DFT results

| Compound | Case | Functional | Remark | E$_{vac}$ − E$_F$ [eV] |
|---|---|---|---|---|
| MoReS$_4$ | sheet | PBEsol | - | 4.5 |
| MoTe$_2$ | sheet | PBE | - | 4.5 |
| TiF3 | sheet, -2% biaxial strain in its plane | WC | - | 4.7 |
| LaI$_2$ | sheet, ε$_{biax}$ = +1.6% in plane | PBEsol | - | 3.9 |
| MoReS$_2$Se$_2$ | sheet, uniaxial strain ε$_{yy}$ = +1.5%, y in-plane and ⊥ shortest lattice vector | PBEsol | doubtful | 4.7 |
| TiCl3 | sheet, on the lattice of AlCl3 | LDA | - | 5.4 |
| HfSnSe$_2$Te$_2$ | sheet, ε$_{biax}$ = +0.5% in plane | PBE | doubtful | 5.3 |
| NbSSe | sheet | PBE | doubtful | 5.8 |
| C | sheet, ε$_{biax}$ = +1.2% in plane | PBEsol | doubtful | 4.4 |
| NbMoTe$_4$ | sheet | r2SCAN | - | 5.0 |
| GeSb$_2$Se$_4$ | sheet, ε$_{biax}$ = +1.2% in plane | LDA | doubtful | 5.9 |
| GaP | sheet | HSEsol | - | 6.0 |